Computed values

ordered Ba2As0.5P0.5(101) slab (P4/mmm), 13.2 Å film / r²SCAN / surface energy: 0.39 J/m²
Sc4AuSe3(110) slab (P2/c), 9.8 Å film / optB88-vdW (remark: doubtful: it includes the strain energy of another functional's geometry) / surface energy: 1.28 J/m²
Sc4InGeC2 (P-6m2), (11-20) surface, 4.9 Å film / LDA (remark: doubtful: it includes the strain energy of another functional's geometry) / surface energy: 1.68 J/m²
Pt8Ag(10-10) slab (P-31m), 8.3 Å film / PET-OMAD-S (machine-learned potential) / surface energy: 2.21 J/m²
CaMgY2(110) slab (P4/mmm), 5.3 Å film / HSE (remark: doubtful: it includes the strain energy of another functional's geometry) / surface energy: 0.77 J/m²
HfRhCuZn(110) slab (F-43m), 10.9 Å film / SOGGA (remark: doubtful: it includes the strain energy of another functional's geometry) / surface energy: 1.90 J/m²
YbPd2Si(010) slab (Pnma), 6.9 Å film / optPBE-vdW (remark: doubtful: it includes the strain energy of another functional's geometry) / surface energy: 1.47 J/m²
Sc3BC3(110) slab (P4/mmm), 7.0 Å film / GGA-PBEsol / surface energy: 1.31 J/m²
Sc3Pt2Ga3(10-10) slab (P-62m), 12.2 Å film / optB88-vdW (remark: doubtful: it includes the strain energy of another functional's geometry) / surface energy: 1.64 J/m²
Sc2ZnN(001) slab (Cmcm), 4.4 Å film / HISS (remark: doubtful: it includes the strain energy of another functional's geometry) / surface energy: 1.39 J/m²
Pb6S5(110) slab (C2/m), 11.8 Å film / LDA (remark: doubtful: it includes the strain energy of another functional's geometry) / surface energy: 0.42 J/m²
AuGa(110) slab (Pnma), 7.8 Å film / PET-MAD-S 1.6 (machine-learned potential) / surface energy: 0.80 J/m²
ZrNiCuSi2(100) slab (I-4m2), 7.4 Å film / HSE (remark: doubtful: it includes the strain energy of another functional's geometry) / surface energy: 2.32 J/m²
D03 Ta3W(110) slab, 9.2 Å film / optB88-vdW (remark: doubtful: it includes the strain energy of another functional's geometry) / surface energy: 2.70 J/m²
ordered Ba0.8Sr0.2Zn(101) slab (P4/mmm), 11.6 Å film / PET-OMAD-S (machine-learned potential) / surface energy: 0.55 J/m²
RbMnSe2(100) slab (I-4m2), 5.9 Å film / MACE-MPA-0 (machine-learned potential) / surface energy: 0.39 J/m²
Sc5GeTe5(100) slab (C2/m), 12.1 Å film / PET-MAD-S 1.6 (machine-learned potential) / surface energy: 0.89 J/m²
SrRuGa (P4/nmm), (101) surface, 7.5 Å film / GGA-PBEsol / surface energy: 1.09 J/m²
In2GaTe2Se(100) slab (I4mm), 6.3 Å film / SevenNet-0 (machine-learned potential) / surface energy: 0.17 J/m²
Ba2CaIn2Sb4(010) slab (C2/m), 7.7 Å film / r²SCAN / surface energy: 0.57 J/m²
K2ZrF6(010) slab (C2/c), 11.4 Å film / r²SCAN / surface energy: 0.35 J/m²
SrGeTeO6(11-20) slab (P312), 10.2 Å film / LDA (remark: doubtful: it includes the strain energy of another functional's geometry) / surface energy: 1.50 J/m²
ordered Sb2Se1.5Te1.5(010) slab (Immm), 9.1 Å film / HSE (remark: doubtful: it includes the strain energy of another functional's geometry) / surface energy: 0.12 J/m²
Fe5Ni(010) slab (C2/m), 3.6 Å film / HSE (remark: not the ground state; doubtful: it includes the strain energy of another functional's geometry) / surface energy: 1.45 J/m²